Relaxed structures from a DFT study of interstitial O near the interface of amorphous SiO2 on amorphous InGaZnO4

They can include metastable forms and reference structures, such as a clean host or a free molecule. Learned potentials proposed many of the starting structures, and made any amorphous part.

A periodic cell (Ga20In20O151Si35Zn20, charge +1, net moment 1 μB), relaxed in r2SCAN:
246
Lattice="11 0 0 0 11 0 0 0 26.3236" pbc="T T T"
Si 9.346 10.089 0.117
O 4.756 10.283 0.096
O 7.651 9.97 0.179
O 6.739 1.889 0.411
O 9.789 0.552 0.5
O 1.564 7.465 0.526
Zn 8.854 2.147 0.602
O 4.66 3.742 0.579
Zn 0.464 5.776 0.594
Ga 6.299 0.151 0.733
O 2.163 2.497 0.735
O 2.098 10.414 0.816
In 5.423 5.793 0.935
O 9.558 6.01 1.007
O 6.651 7.473 1.173
O 10.023 9.023 1.167
In 8.65 7.57 1.898
Ga 0.932 8.718 1.895
Zn 3.011 3.872 1.971
In 1.89 0.994 2.197
O 9.063 3.228 2.186
O 1.075 4.723 2.206
O 6.068 10.781 2.498
O 4.31 5.401 2.679
Zn 4.625 9.371 2.686
O 2.728 8.45 2.834
Ga 10.705 3.601 2.87
O 10.975 7.472 3.087
O 0.741 10.241 3.143
O 6.019 2.835 3.175
O 3.514 10.925 3.324
O 0.475 2.017 3.367
O 3.16 2.537 3.444
Zn 7.871 2.455 3.446
Zn 3.681 6.987 3.746
O 8.181 8.542 3.681
Ga 5.553 4.501 3.784
O 7.016 5.617 3.907
Zn 0.812 5.901 3.9
Zn 7.412 10.277 3.862
In 5.035 1.199 3.996
O 8.567 0.815 4.229
Ga 2.256 9.831 4.15
O 5.154 8.219 4.26
O 10.371 4.509 4.514
In 10.646 0.593 4.671
In 9.976 8.166 4.791
O 2.43 6.128 4.939
Zn 6.848 7.397 4.859
Ga 2.553 2.208 5.159
In 8.409 4.917 5.345
O 6.175 10.895 5.286
O 1.757 0.557 5.403
O 4.767 4.577 5.45
O 7.284 3.139 5.605
O 2.671 9 5.706
O 8.602 6.933 5.844
O 10.631 9.815 5.775
O 4.264 1.888 5.915
Zn 5.047 9.307 5.966
O 0.205 6.967 6.092
In 7.892 1.204 6.344
O 10.078 1.834 6.336
O 1.852 3.542 6.288
Zn 10.848 3.625 6.333
Ga 3.156 4.967 6.289
Ga 1.913 7.503 6.485
Ga 5.633 3.475 6.709
O 6.226 7.942 6.957
In 1.982 10.463 7.242
O 9.411 4.744 7.293
O 3.065 6.395 7.44
O 8.211 10.478 7.437
Ga 9.999 6.592 7.481
Ga 4.497 0.961 7.645
O 6.133 1.814 7.639
Zn 10.062 9.778 7.639
O 4.259 10.135 7.574
O 6.528 4.87 7.708
O 3.965 3.853 7.876
Ga 7.546 8.819 7.895
O 2.733 1.226 8.206
O 1.546 8.597 8.152
Zn 10.321 1.619 8.346
Zn 5.597 6.605 8.302
O 9.228 8.081 8.28
Ga 2.343 2.997 8.414
O 8.466 2.221 8.536
O 0.314 10.972 8.489
Ga 7.95 4.036 8.593
O 0.518 3.212 8.759
O 0.355 6.107 8.756
Ga 6.803 1.473 9.447
In 2.238 6.972 9.377
O 4.329 7.627 9.515
O 6.881 9.162 9.587
O 5.016 0.722 9.707
Zn 4.783 4.022 9.73
Ga 10.752 4.648 9.667
In 4.779 9.616 9.705
O 8.915 4.919 9.935
O 6.572 3.288 10.001
Zn 0.872 9.651 9.987
O 3.091 2.98 10.226
O 6.279 6.125 10.381
O 3.394 5.472 10.458
O 2.805 10.063 10.767
In 3.117 1.066 10.916
O 10.242 10.356 10.864
O 7.604 0.766 10.974
In 8.282 9.67 11.014
O 1.308 8.007 11.083
Ga 7.92 5.943 11.171
Ga 4.699 6.56 11.193
O 0.501 4.985 11.328
O 9.809 2.584 11.451
Zn 2.319 4.206 11.5
O 8.905 7.402 11.7
Ga 10.553 0.924 11.782
In 7.79 2.761 11.805
O 1.272 1.564 11.949
O 5.263 9.211 11.922
In 0.092 6.912 12.34
O 4.403 8.069 12.255
O 5.751 2.65 12.537
O 7.635 4.745 12.554
Zn 10.643 3.868 12.689
In 2.545 8.945 12.773
O 3.645 1.116 13.018
O 4.462 5.587 12.99
O 7.699 9.64 13.042
O 10.002 0.185 13.443
O 2.329 4.12 13.436
O 2.118 6.826 13.408
Si 5.079 1.567 13.58
Zn 8.553 7.974 13.624
O 10.199 5.552 13.671
O 10.471 8.481 13.677
Ga 5.85 9.411 13.73
Zn 8.015 0.373 13.814
In 6.023 4.45 13.847
O 6.009 0.312 13.916
Si 3.033 5.553 13.87
O 1.396 10.284 13.867
In 1.835 1.914 13.962
O 8.235 2.262 14.03
O 10.882 2.761 14.249
Si 10.839 9.975 14.177
O 6.616 7.822 14.43
O 4.081 9.332 14.521
O 5.009 2.758 14.699
Si 9.467 2.648 15.042
Si 9.767 5.537 15.229
O 3.438 5.58 15.441
O 8.663 6.75 15.427
O 9.095 4.121 15.617
O 6.385 5.372 15.565
Si 7.008 6.822 15.662
O 10.326 10.081 15.722
O 2.351 1.971 15.883
O 0.057 5.766 16.149
Si 4.016 9.669 16.125
O 9.656 1.596 16.25
O 5.36 10.531 16.386
O 7.877 10.768 16.523
O 2.719 10.48 16.619
Si 9.476 0.049 16.696
O 4.418 3.699 17.025
Si 3.604 5.085 16.982
O 6.646 7.463 17.089
O 4.157 8.367 17.053
Si 2.497 1.013 17.15
Si 6.499 0.168 17.313
O 6.281 1.772 17.388
O 2.107 4.926 17.599
Si 0.607 5.535 17.645
O 4.482 6.06 17.947
Si 5.226 7.488 17.891
Si 4.959 2.527 17.98
O 1.201 1.087 18.106
O 3.774 1.427 18.08
O 9.929 10.8 18.212
O 0.629 7.014 18.3
O 10.609 4.572 18.491
O 6.47 10.561 18.808
Si 10.935 0.774 19.041
O 10.059 2.105 19.324
O 5.67 8.096 19.332
O 5.372 3.138 19.42
O 2.634 8.109 19.659
Si 10.352 3.619 19.777
Si 1.175 7.407 19.754
Si 5.852 9.604 19.952
O 0.411 0.079 20.407
O 3.14 4.068 20.415
O 4.338 9.986 20.4
O 0.175 8.448 20.484
O 1.325 6.059 20.622
O 0.678 3.536 20.684
Si 4.716 3.891 20.679
O 9.133 4.171 20.715
O 5.291 5.394 20.892
Si 3.34 8.833 20.934
Si 1.792 4.599 21.107
O 6.727 9.725 21.294
Si 0.626 9.771 21.32
O 4.07 7.672 21.813
O 2.173 9.574 21.77
O 4.959 3.03 22.023
Si 5.042 6.417 22.121
Si 8.833 3.983 22.296
O 7.539 3.054 22.528
O 6.506 6.973 22.472
O 1.962 4.697 22.701
O 10.782 9.918 22.665
O 6.06 0.838 22.832
Si 6.728 10.363 22.807
O 8.929 8.06 22.876
Si 6.109 2.435 22.988
O 10.168 3.417 23.01
O 8.563 5.418 23.068
O 8.298 10.616 23.15
Si 7.887 6.9 23.263
O 4.408 5.552 23.367
Si 9.439 9.515 23.42
Si 2.951 5.042 23.916
O 6.042 9.39 23.877
O 5.783 2.867 24.519
Si 10.585 3.42 24.582
O 2.378 6.326 24.736
O 0.754 2.331 24.82
O 2.99 3.677 24.804
O 7.616 6.948 24.872
O 9.757 9.478 24.995
O 3.007 0.905 25.144
O 2.848 9.067 25.087
O 10.921 4.907 25.185
O 9.147 3.148 25.327
Si 2.259 2.351 25.439
In 8.724 5.251 25.639
Si 2.766 7.556 25.719
In 6.191 8.45 25.66
Si 3.161 10.456 25.91
Si 5.958 3.203 26.091
O 4.32 7.266 26.201
O 6.888 4.545 26.305

A periodic cell (Ga20In20O151Si35Zn20, charge +1, net moment 1 μB), relaxed in r2SCAN:
246
Lattice="11 0 0 0 11 0 0 0 26.3236" pbc="T T T"
Si 9.333 10.098 0.132
O 4.733 10.286 0.102
O 7.64 9.982 0.183
O 6.717 1.9 0.392
O 9.777 0.56 0.516
O 1.544 7.477 0.51
Zn 8.836 2.154 0.6
O 4.638 3.759 0.565
Zn 0.457 5.785 0.582
Ga 6.282 0.164 0.718
O 2.142 2.501 0.712
O 2.069 10.418 0.791
In 5.403 5.804 0.931
O 9.552 6.016 1.01
O 6.626 7.487 1.183
O 9.999 9.029 1.184
Zn 3.002 3.877 1.947
In 8.628 7.567 1.901
Ga 0.913 8.727 1.879
In 1.874 1.003 2.171
O 9.047 3.248 2.173
O 1.072 4.736 2.189
O 6.062 10.794 2.482
Zn 4.615 9.379 2.644
O 4.303 5.41 2.677
O 2.714 8.457 2.805
Ga 10.689 3.625 2.852
O 10.971 7.48 3.083
O 0.726 10.253 3.118
O 6.009 2.855 3.153
O 0.462 2.039 3.335
O 3.507 10.93 3.285
O 3.149 2.538 3.403
Zn 7.86 2.484 3.445
Zn 3.663 6.999 3.726
O 8.162 8.542 3.681
Ga 5.555 4.516 3.779
Zn 7.402 10.284 3.846
O 7.02 5.634 3.905
Zn 0.816 5.91 3.878
In 5.026 1.21 3.963
Ga 2.248 9.842 4.113
O 8.548 0.829 4.211
O 5.14 8.229 4.223
O 10.36 4.542 4.492
In 10.631 0.609 4.625
In 9.966 8.168 4.78
O 2.42 6.148 4.933
Zn 6.826 7.401 4.853
Ga 2.534 2.221 5.118
O 6.161 10.905 5.262
O 1.745 0.564 5.351
O 4.768 4.596 5.443
In 8.405 4.943 5.361
O 7.279 3.165 5.585
O 2.64 9.009 5.673
O 10.578 9.841 5.745
O 4.244 1.901 5.865
O 8.589 6.964 5.872
Zn 5.035 9.31 5.911
O 0.192 7.002 6.106
O 1.854 3.561 6.237
In 7.895 1.227 6.324
O 10.087 1.857 6.283
Zn 10.86 3.647 6.302
Ga 3.152 4.968 6.274
Ga 1.911 7.511 6.472
Ga 5.636 3.513 6.714
O 6.176 7.913 6.934
In 1.955 10.479 7.186
O 9.433 4.762 7.287
O 3.049 6.393 7.426
Ga 9.991 6.62 7.493
O 4.248 10.142 7.504
O 8.129 10.484 7.451
Ga 4.48 0.971 7.565
O 6.108 1.823 7.593
Zn 9.994 9.83 7.59
O 6.56 4.902 7.688
Ga 7.502 8.791 7.843
O 3.976 3.88 7.88
O 2.732 1.229 8.149
O 1.6 8.607 8.151
Zn 10.336 1.649 8.3
O 9.207 8.122 8.298
O 8.464 2.2 8.432
Ga 2.381 2.991 8.431
Zn 5.644 6.594 8.38
O 0.289 10.982 8.414
Ga 7.949 4.007 8.577
O 0.548 3.216 8.716
O 0.345 6.128 8.765
Ga 6.796 1.443 9.376
In 2.275 6.909 9.357
Ga 10.757 4.633 9.623
O 4.33 7.614 9.556
O 6.813 9.043 9.56
In 4.732 9.604 9.58
O 5.016 0.683 9.671
Zn 4.82 4.071 9.793
O 6.603 3.267 9.925
O 8.927 4.842 9.93
Zn 0.891 9.611 9.854
O 3.127 2.98 10.224
O 6.268 6.099 10.444
O 3.467 5.514 10.554
O 2.828 10.077 10.662
O 7.667 0.654 10.805
In 8.384 9.609 10.774
O 10.334 10.283 10.825
In 3.203 1.079 10.978
O 1.288 7.953 10.995
Ga 7.908 5.785 11.213
O 0.52 4.896 11.292
Ga 4.752 6.679 11.339
O 9.783 2.456 11.402
Zn 2.35 4.213 11.499
O 8.97 7.219 11.658
Ga 10.613 0.849 11.783
In 7.746 2.618 11.762
O 1.314 1.533 11.955
O 4.675 8.44 12.188
In 0.098 6.812 12.291
O 5.743 2.373 12.358
In 2.548 8.852 12.476
Zn 10.573 3.776 12.598
O 7.601 4.577 12.578
O 7.649 9.446 12.726
O 3.641 0.99 13.081
O 4.583 5.639 13.055
O 2.15 6.688 13.21
O 9.965 0.02 13.377
O 2.507 4.046 13.433
Ga 5.888 9.17 13.389
Zn 8.559 7.859 13.519
Zn 7.967 0.185 13.627
Si 5.141 1.44 13.563
O 10.235 5.439 13.638
O 5.962 0.021 13.747
O 10.454 8.349 13.663
O 1.394 10.139 13.719
Si 3.11 5.532 13.839
In 5.978 4.146 13.902
In 1.921 1.967 13.976
O 8.241 2.057 13.995
O 10.884 2.652 14.136
Si 10.852 9.848 14.123
O 6.656 7.804 14.4
O 3.047 8.573 14.691
O 5.16 2.448 14.8
O 4.15 9.313 14.909
Si 9.486 2.518 14.96
Si 9.758 5.422 15.181
O 3.401 5.647 15.436
O 8.645 6.628 15.36
O 9.085 3.994 15.523
O 6.328 5.324 15.493
Si 6.997 6.739 15.6
O 10.368 9.995 15.681
O 2.192 2.023 15.951
O 0.02 5.684 16.139
O 9.771 1.531 16.201
O 5.412 10.729 16.46
Si 4.099 9.851 16.555
O 7.952 10.777 16.597
Si 9.568 -0.001 16.668
O 2.723 10.592 16.811
O 4.464 3.781 17.017
Si 3.616 5.138 16.974
O 6.659 7.421 17.027
Si 2.483 1.17 17.252
Si 6.617 0.258 17.398
O 4.291 8.571 17.446
O 6.405 1.855 17.521
O 2.121 4.959 17.598
Si 0.596 5.512 17.631
O 4.481 6.132 17.936
Si 5.034 2.627 17.974
Si 5.359 7.475 17.992
O 3.832 1.547 18.084
O 10.084 10.78 18.171
O 1.268 1.245 18.301
O 0.592 6.996 18.289
O 10.621 4.534 18.485
O 6.535 10.54 18.843
Si 10.941 0.809 19.089
O 9.987 2.093 19.349
O 5.405 3.245 19.423
O 5.918 8.011 19.422
Si 1.14 7.383 19.749
O 2.621 8.04 19.673
Si 10.336 3.606 19.781
Si 5.943 9.558 19.983
O 4.389 9.887 20.323
O 3.13 4.104 20.411
O 0.34 0.098 20.47
O 0.175 8.458 20.477
O 1.242 6.031 20.619
O 0.671 3.498 20.682
Si 4.705 3.933 20.687
O 9.136 4.207 20.712
O 5.283 5.429 20.922
Si 3.342 8.808 20.911
Si 1.763 4.588 21.101
Si 0.627 9.771 21.328
O 6.762 9.752 21.344
O 2.197 9.614 21.713
O 4.05 7.681 21.845
O 4.938 3.042 22.015
Si 5.029 6.435 22.159
Si 8.824 4.016 22.289
O 7.52 3.101 22.512
O 6.484 7.003 22.525
O 1.946 4.702 22.694
O 10.828 9.869 22.706
O 6.084 0.872 22.846
Si 6.764 10.405 22.844
O 8.913 8.086 22.89
Si 6.099 2.47 22.981
O 10.15 3.434 23.003
O 8.559 5.447 23.069
O 8.34 10.654 23.174
Si 7.882 6.923 23.285
O 4.394 5.555 23.39
Si 9.457 9.525 23.443
Si 2.93 5.042 23.914
O 6.069 9.442 23.915
O 5.77 2.908 24.509
Si 10.566 3.419 24.574
O 2.354 6.326 24.734
O 0.733 2.325 24.799
O 2.969 3.672 24.791
O 7.623 6.961 24.896
O 9.761 9.48 25.019
O 2.993 0.904 25.125
O 2.837 9.069 25.069
O 10.907 4.902 25.186
O 9.127 3.147 25.318
Si 2.238 2.347 25.419
In 8.715 5.249 25.648
Si 2.75 7.562 25.707
In 6.184 8.458 25.669
Si 3.142 10.457 25.896
Si 5.941 3.221 26.084
O 4.304 7.274 26.19
O 6.875 4.557 26.317

A periodic cell (Ga20In20O151Si35Zn20, charge +2), relaxed in r2SCAN:
246
Lattice="11 0 0 0 11 0 0 0 26.3236" pbc="T T T"
O 6.875 4.552 0.023
Si 9.307 10.108 0.115
O 7.614 9.986 0.183
O 4.688 10.286 0.2
O 6.705 1.907 0.425
O 9.743 0.57 0.523
O 1.552 7.472 0.543
Zn 8.82 2.175 0.632
O 4.631 3.772 0.599
Zn 0.453 5.789 0.582
Ga 6.27 0.169 0.739
O 2.13 2.515 0.752
O 2.015 10.409 0.833
In 5.416 5.819 0.933
O 9.551 6.018 1.034
O 6.667 7.485 1.175
O 10 9.051 1.171
In 8.656 7.586 1.936
Ga 0.918 8.777 1.875
Zn 3.024 3.893 1.962
In 1.858 1.024 2.205
O 9.08 3.225 2.232
O 1.077 4.756 2.22
O 6.075 10.836 2.52
Zn 4.592 9.434 2.615
O 4.335 5.448 2.701
O 2.692 8.494 2.837
Ga 10.71 3.648 2.913
O 10.951 7.529 3.11
O 6.047 2.9 3.204
O 0.718 10.294 3.174
O 3.493 10.969 3.314
O 0.508 2.081 3.443
O 3.19 2.579 3.446
Zn 7.888 2.509 3.523
Zn 3.676 7.038 3.721
O 8.182 8.571 3.731
Ga 5.587 4.568 3.804
Zn 0.827 5.959 3.863
Zn 7.397 10.31 3.892
In 5.031 1.252 3.972
O 7.053 5.688 3.976
O 5.138 8.29 4.208
Ga 2.249 9.864 4.155
O 8.569 0.839 4.285
O 10.366 4.588 4.546
In 10.66 0.62 4.701
In 9.985 8.211 4.837
O 2.424 6.193 4.939
Zn 6.819 7.458 4.87
Ga 2.566 2.25 5.149
O 6.142 10.938 5.291
O 1.788 0.599 5.43
In 8.414 5.012 5.446
O 4.798 4.644 5.469
O 7.319 3.196 5.63
O 2.701 9.036 5.715
O 10.718 9.838 5.815
O 4.285 1.942 5.922
Zn 4.989 9.341 5.92
O 8.619 7.042 5.995
O 0.2 7.031 6.173
O 10.108 1.899 6.345
O 1.894 3.583 6.293
Zn 10.887 3.701 6.336
Ga 3.173 5.017 6.264
In 7.906 1.267 6.382
Ga 1.917 7.547 6.495
Ga 5.652 3.533 6.736
O 6.188 7.951 6.882
O 8.257 10.443 7.281
In 2.033 10.512 7.251
O 9.451 4.795 7.354
O 3.013 6.401 7.45
Ga 4.554 0.994 7.614
Ga 10.008 6.668 7.573
O 4.289 10.177 7.566
O 6.165 1.863 7.677
O 6.608 4.929 7.695
Zn 10.09 9.845 7.659
Ga 7.524 8.842 7.77
O 4.029 3.925 7.896
O 1.599 8.651 8.198
O 2.812 1.269 8.269
Zn 10.378 1.692 8.329
Zn 5.672 6.617 8.327
Ga 2.41 3.06 8.406
O 9.2 8.168 8.447
O 0.359 0.049 8.477
O 8.504 2.198 8.533
Ga 7.988 4.036 8.613
O 0.575 3.271 8.715
O 0.341 6.193 8.859
In 2.311 6.957 9.396
Ga 6.841 1.491 9.534
O 4.384 7.629 9.463
O 6.873 9.212 9.477
Ga 10.8 4.656 9.69
In 4.794 9.608 9.703
O 5.109 0.699 9.761
Zn 4.846 4.098 9.788
Zn 0.986 9.617 9.947
O 6.642 3.344 9.971
O 8.96 4.848 9.999
O 3.131 3.058 10.224
O 6.369 6.235 10.426
O 3.553 5.565 10.552
In 8.541 9.133 10.683
O 2.864 10.078 10.692
O 10.29 10.232 10.701
In 3.123 1.105 10.807
O 7.802 0.837 11.03
O 1.415 7.994 11.107
Ga 7.95 5.843 11.241
O 0.637 4.938 11.311
Ga 4.821 6.742 11.299
O 9.887 2.571 11.4
Ga 10.506 0.834 11.629
Zn 2.512 4.273 11.569
O 9.054 7.249 11.679
O 1.251 1.392 11.847
In 7.851 2.87 11.838
O 4.761 8.503 12.016
O 5.744 2.612 12.368
In 0.235 6.832 12.372
O 7.561 9.364 12.559
Zn 10.944 3.716 12.662
O 7.565 4.768 12.675
In 2.705 8.946 12.708
O 3.638 1.043 12.894
Zn 7.934 0.252 13.068
O 4.546 5.713 13.068
O 9.919 10.983 13.243
Si 5.091 1.541 13.437
Ga 5.714 9.364 13.395
O 6.002 0.192 13.486
O 2.371 4.249 13.459
O 2.206 6.941 13.45
O 10.334 5.399 13.601
Zn 8.548 7.962 13.607
O 10.449 8.358 13.656
O 1.345 10.213 13.814
In 1.802 1.428 13.924
O 8.264 2.05 13.877
In 5.874 4.232 13.909
Si 3.093 5.645 13.918
O 10.934 2.492 14.125
Si 10.775 9.874 14.106
O 4.075 9.311 14.449
O 5.003 2.493 14.719
O 6.816 8.404 14.652
O 6.149 7.15 14.77
Si 9.486 2.433 14.897
Si 9.81 5.362 15.122
O 8.602 6.503 15.275
O 9.182 3.925 15.451
O 3.478 5.639 15.494
O 10.24 9.983 15.629
O 6.518 4.826 15.729
O 2.304 1.766 15.827
Si 7.078 6.278 15.889
O 10.992 5.706 16.136
Si 4.148 9.656 16.063
O 9.671 1.469 16.165
O 5.347 10.722 16.206
O 7.846 10.704 16.601
O 2.796 10.317 16.654
Si 9.436 10.949 16.658
O 4.573 8.381 16.939
Si 3.547 5.104 17.037
Si 2.536 0.869 17.139
O 4.322 3.709 17.082
Si 6.457 0.213 17.268
O 6.824 6.98 17.302
O 6.304 1.82 17.411
O 2.037 4.947 17.602
Si 0.521 5.504 17.646
Si 5.361 7.388 17.937
O 3.801 1.371 18.025
Si 4.941 2.525 17.968
O 4.392 6.101 18.005
O 1.254 0.965 18.105
O 9.98 10.705 18.147
O 0.492 6.983 18.3
O 10.55 4.512 18.48
O 6.307 10.554 18.739
Si 10.948 0.691 18.999
O 10.081 2.032 19.257
O 5.313 3.1 19.436
O 5.742 8.067 19.355
O 2.53 8.058 19.627
Si 10.329 3.539 19.76
Si 1.064 7.369 19.75
Si 5.785 9.605 19.927
O 4.249 9.914 20.342
O 0.383 0.028 20.393
O 3.104 4.102 20.432
O 0.083 8.41 20.502
O 1.215 6.019 20.616
O 0.651 3.485 20.681
Si 4.676 3.873 20.688
O 9.097 4.063 20.696
O 5.303 5.357 20.898
Si 3.262 8.768 20.896
Si 1.733 4.581 21.113
Si 0.572 9.73 21.322
O 6.636 9.792 21.282
O 4.013 7.614 21.762
O 2.116 9.5 21.768
O 4.9 3.019 22.042
Si 5.011 6.393 22.106
Si 8.792 3.955 22.281
O 7.49 3.046 22.549
O 6.454 6.99 22.482
O 1.903 4.696 22.712
O 10.737 9.921 22.669
Si 6.666 10.378 22.811
O 5.997 0.848 22.898
O 8.884 8.064 22.876
Si 6.055 2.446 23.01
O 10.121 3.405 23.025
O 8.532 5.416 23.005
O 8.242 10.615 23.141
Si 7.854 6.886 23.236
O 4.368 5.538 23.357
Si 9.388 9.522 23.413
Si 2.914 5.035 23.911
O 5.99 9.399 23.891
O 5.74 2.907 24.54
Si 10.547 3.424 24.59
O 0.714 2.336 24.844
O 2.954 3.673 24.811
O 2.362 6.317 24.758
O 7.595 6.921 24.854
O 9.705 9.497 24.995
O 2.822 9.072 25.11
O 2.968 0.903 25.184
O 10.884 4.919 25.186
O 9.118 3.165 25.36
Si 2.222 2.356 25.451
In 6.201 8.441 25.649
In 8.704 5.271 25.658
Si 2.752 7.555 25.727
Si 3.11 10.453 25.945
Si 5.929 3.224 26.108
O 4.311 7.284 26.21

A periodic cell (Ga20In20O151Si35Zn20, charge +2), relaxed in r2SCAN:
246
Lattice="11 0 0 0 11 0 0 0 26.3236" pbc="T T T"
O 6.885 4.538 0
Si 9.317 10.085 0.131
O 4.725 10.268 0.135
O 7.626 9.963 0.19
O 6.723 1.886 0.42
O 9.754 0.547 0.543
O 1.55 7.461 0.527
Zn 8.831 2.153 0.619
O 4.649 3.744 0.584
Zn 0.449 5.775 0.584
Ga 6.28 0.149 0.73
O 2.159 2.49 0.735
O 2.061 10.393 0.818
In 5.407 5.793 0.917
O 9.537 6.005 1.004
O 6.611 7.489 1.187
O 9.998 9.024 1.186
In 8.612 7.564 1.883
Ga 0.931 8.727 1.876
Zn 3.018 3.862 1.959
In 1.889 0.991 2.191
O 9.056 3.218 2.212
O 1.072 4.719 2.198
O 6.074 10.785 2.504
Zn 4.63 9.366 2.645
O 4.313 5.404 2.681
O 2.75 8.446 2.828
Ga 10.708 3.602 2.874
O 0.003 7.474 3.086
O 6.023 2.843 3.176
O 0.746 10.232 3.151
O 3.52 10.919 3.311
O 0.468 2.011 3.358
O 3.16 2.531 3.443
Zn 7.871 2.47 3.495
Zn 3.693 6.984 3.739
O 8.185 8.544 3.682
Ga 5.559 4.511 3.779
O 7.023 5.627 3.927
Zn 0.838 5.897 3.871
Zn 7.419 10.277 3.855
In 5.038 1.199 3.979
Ga 2.272 9.819 4.138
O 8.575 0.808 4.253
O 5.17 8.221 4.26
O 10.381 4.515 4.517
In 10.666 0.583 4.662
In 9.995 8.165 4.775
O 2.436 6.136 4.944
Zn 6.86 7.403 4.873
Ga 2.574 2.206 5.166
O 6.184 10.885 5.277
O 1.773 0.553 5.399
O 4.777 4.573 5.449
In 8.418 4.928 5.367
O 7.317 3.13 5.584
O 2.683 8.996 5.705
O 8.607 6.953 5.841
O 10.644 9.812 5.775
O 4.288 1.882 5.908
Zn 5.052 9.302 5.956
O 0.207 6.985 6.107
O 10.118 1.831 6.34
O 1.873 3.542 6.288
Zn 10.877 3.64 6.322
Ga 3.173 4.963 6.296
In 7.916 1.205 6.357
Ga 1.927 7.49 6.467
Ga 5.653 3.476 6.705
O 6.244 7.93 6.94
In 2.013 10.462 7.232
O 9.446 4.754 7.292
O 3.064 6.395 7.44
O 8.228 10.471 7.436
Ga 10.033 6.594 7.511
Ga 4.523 0.956 7.644
O 6.161 1.808 7.623
Zn 10.079 9.776 7.628
O 4.291 10.127 7.559
O 6.578 4.881 7.66
O 3.997 3.853 7.884
Ga 7.563 8.809 7.884
O 2.753 1.22 8.179
O 1.564 8.62 8.179
Zn 10.353 1.634 8.341
Zn 5.638 6.589 8.326
O 9.251 8.088 8.287
Ga 2.377 2.988 8.433
O 8.507 2.218 8.5
O 0.322 10.977 8.493
Ga 7.966 4.036 8.596
O 0.549 3.21 8.77
O 0.383 6.107 8.772
Ga 6.831 1.455 9.431
In 2.271 6.964 9.382
O 4.355 7.609 9.512
O 6.901 9.126 9.578
O 5.046 0.707 9.687
Ga 10.768 4.645 9.675
In 4.8 9.599 9.707
Zn 4.817 3.998 9.758
O 6.626 3.282 9.941
O 8.932 4.926 9.934
Zn 0.91 9.638 9.97
O 3.129 2.96 10.232
O 6.277 6.08 10.379
O 3.4 5.46 10.464
O 2.826 10.069 10.761
O 7.681 0.724 10.918
O 10.307 10.354 10.853
In 3.181 1.065 10.986
In 8.341 9.615 10.981
O 1.315 8.017 11.075
Ga 7.916 5.911 11.196
Ga 4.712 6.521 11.228
O 0.511 4.978 11.337
O 9.812 2.572 11.435
Zn 2.329 4.186 11.501
O 8.896 7.396 11.691
Ga 10.603 0.935 11.788
In 7.782 2.749 11.797
O 5.283 9.189 11.913
O 1.308 1.592 11.972
O 4.405 8.065 12.238
O 5.771 2.553 12.404
In 0.115 6.907 12.354
O 7.612 4.72 12.572
Zn 10.631 3.865 12.684
In 2.564 8.954 12.793
O 4.479 5.573 13.001
O 7.723 9.63 13.009
O 3.667 1.095 13.063
O 9.977 0.16 13.408
O 2.336 4.133 13.438
O 2.133 6.832 13.389
Si 5.123 1.608 13.58
Zn 8.54 7.956 13.627
O 10.199 5.548 13.664
O 10.451 8.467 13.669
Ga 5.841 9.428 13.728
Zn 8.018 0.365 13.764
O 1.371 10.271 13.844
O 6.054 0.306 13.872
In 5.984 4.318 13.884
Si 3.049 5.563 13.877
In 1.902 1.985 13.998
O 8.243 2.234 14.03
O 10.879 2.741 14.216
Si 10.823 9.961 14.173
O 6.62 7.842 14.396
O 4.079 9.343 14.511
O 5.005 2.69 14.753
Si 9.48 2.636 15.039
Si 9.75 5.534 15.222
O 3.414 5.603 15.45
O 8.636 6.743 15.396
O 6.352 5.384 15.529
O 9.087 4.111 15.593
Si 6.978 6.823 15.636
O 10.298 10.077 15.707
O 2.187 2.055 15.965
Si 4.012 9.724 16.113
O 9.685 1.595 16.248
O 0.023 5.784 16.155
O 5.365 10.575 16.348
O 7.872 10.796 16.521
O 2.709 10.554 16.551
Si 9.47 0.053 16.699
Si 3.576 5.121 17.001
O 6.61 7.491 17.047
O 4.398 3.753 17.078
O 4.138 8.441 17.067
Si 2.467 1.05 17.174
Si 6.491 0.206 17.303
O 6.286 1.808 17.392
O 2.075 4.963 17.607
Si 0.572 5.556 17.655
O 4.442 6.122 17.945
Si 5.206 7.534 17.88
Si 4.958 2.556 17.979
O 3.779 1.446 18.054
O 1.224 1.046 18.196
O 9.93 10.796 18.21
O 0.585 7.034 18.315
O 10.577 4.583 18.491
O 6.447 10.585 18.793
Si 10.911 0.769 19.072
O 10.037 2.11 19.314
O 5.676 8.12 19.32
O 5.37 3.128 19.439
O 2.609 8.126 19.658
Si 10.328 3.624 19.775
Si 1.154 7.415 19.765
Si 5.84 9.627 19.942
O 3.123 4.053 20.412
O 4.325 9.999 20.391
O 0.327 0.083 20.46
O 0.159 8.444 20.517
O 1.323 6.059 20.617
O 0.655 3.54 20.681
Si 4.699 3.889 20.682
O 9.115 4.176 20.723
O 5.261 5.399 20.89
Si 3.324 8.851 20.928
Si 1.777 4.594 21.099
O 6.714 9.745 21.289
Si 0.606 9.771 21.349
O 4.056 7.689 21.808
O 2.164 9.599 21.768
O 4.939 3.043 22.038
Si 5.019 6.426 22.114
Si 8.817 3.982 22.301
O 7.523 3.058 22.539
O 6.488 6.971 22.472
O 1.944 4.686 22.698
O 10.789 9.893 22.714
O 6.048 0.845 22.842
Si 6.716 10.371 22.803
O 8.911 8.055 22.897
Si 6.091 2.441 22.991
O 10.148 3.41 23.019
O 8.547 5.413 23.096
O 8.288 10.613 23.155
Si 7.863 6.898 23.268
O 4.386 5.566 23.368
Si 9.424 9.51 23.435
Si 2.935 5.034 23.907
O 6.024 9.403 23.879
O 5.771 2.871 24.527
Si 10.573 3.405 24.584
O 2.351 6.307 24.745
O 0.743 2.321 24.828
O 2.981 3.669 24.802
O 7.583 6.944 24.881
O 9.731 9.48 25.016
O 2.831 9.058 25.087
O 2.994 0.891 25.156
O 10.901 4.898 25.189
O 9.142 3.135 25.348
Si 2.252 2.344 25.436
In 8.709 5.248 25.618
In 6.165 8.448 25.647
Si 2.748 7.544 25.71
Si 3.135 10.441 25.915
Si 5.949 3.201 26.094
O 4.303 7.26 26.191
